compound & space group & system & theory & remark & result \\
\hline
PbHgTe2 & C2/m & R-3m order & PBEsol & - & DOS within ~0.4 eV of E_F 0.360 states/eV per atom; total energy with respect to the C2/m-ordered phase 0.926 meV/atom \\
VNb5HfN7 & I4mm, No. 107 & - & PBEsol & - & DOS within ~0.4 eV of E_F 0.456 states/eV per atom; degree of spin polarisation around E_F 3.64 %; max. atomic spin moment m_s 0.566 μB \\
MnNi2Sb & Pm-3m, No. 221 & - & PBEsol & - & DOS within ~0.4 eV of E_F 0.583 states/eV per atom; degree of spin polarisation around E_F -1.68 %; max. atomic spin moment m_s 3.404 μB; total energy with respect to the Fm-3m-ordered phase 122.1 meV/atom \\
BaAlAsPO8 & P3m1 & +5.4% shear strain between [1-100] and [0001] & PBEsol & - & DOS within ~0.4 eV of E_F 0.516 states/eV per atom; energy relative to the unstrained structure 3.421 meV/atom; shear component of the stress tensor 1.468 GPa \\
Ni2CaO3 & Pmmn, No. 59 & on the lattice of CaCu2O3 & r2SCAN & - & DOS within ~0.4 eV of E_F 0.505 states/eV per atom; degree of spin polarisation around E_F -45.12 %; max. atomic spin moment m_s 0.682 μB \\
MnAu5 & Pmmn & +2.4% biaxial strain in the (100) plane, other dimensions held & PBEsol & - & DOS within ~0.4 eV of E_F 0.385 states/eV per atom; degree of spin polarisation around E_F -26.77 %; max. atomic spin moment m_s 4.022 μB; average in-plane stress (σ_xx + σ_yy)/2 (tensile > 0) 6.970 GPa \\
CoPt4Fe3 & I4/mmm & - & PBEsol & not the ground state; doubtful: the cells may be in different spin or electronic states, so their differences needn't come from the stated change & DOS within ~0.4 eV of E_F 0.812 states/eV per atom; degree of spin polarisation around E_F -34.92 %; max. atomic spin moment m_s 3.008 μB \\
Sb3Te4 & P63/m, No. 176 & on the lattice of Sb3Se4 & SG4 & - & DOS within ~0.4 eV of E_F 0.489 states/eV per atom \\
Sc3Ca2S6 & C2/m, No. 12 & - & v2-sregTM & - & DOS within ~0.4 eV of E_F 0.317 states/eV per atom \\
Ni2GeS4 & Fd-3m, No. 227 & - & TASK & - & DOS within ~0.4 eV of E_F 0.725 states/eV per atom \\
AuIn2 & Pnma & -0.8% biaxial strain in the (100) plane & AM05 & - & DOS within ~0.4 eV of E_F 0.378 states/eV per atom \\
AlHf7C2N2 & Pmm2, No. 25 & at 4 GPa & BEEF-vdW & - & DOS within ~0.4 eV of E_F 0.487 states/eV per atom \\
Ga2BN2Sb & P3m1 & on the lattice of Al2BN2Sb & r²SCAN+rVV10 & - & DOS within ~0.4 eV of E_F 0.102 states/eV per atom \\
V3TiS5Te3 & P3m1, No. 156 & - & rev-vdW-DF2 & - & DOS within ~0.4 eV of E_F 0.707 states/eV per atom; degree of spin polarisation around E_F -14.00 %; max. atomic spin moment m_s 0.682 μB \\
WTa2N3 & P3, No. 143 & -3% biaxial strain in the (0001) plane & r2SCAN & - & DOS within ~0.4 eV of E_F 0.382 states/eV per atom; energy relative to the unstrained structure 43.15 meV/atom; average in-plane stress (σ_xx + σ_yy)/2 (tensile > 0) -20.55 GPa \\
AgGe2Te3 & C2/c, No. 15 & - & SCAN+rVV10 & - & DOS within ~0.4 eV of E_F 0.438 states/eV per atom \\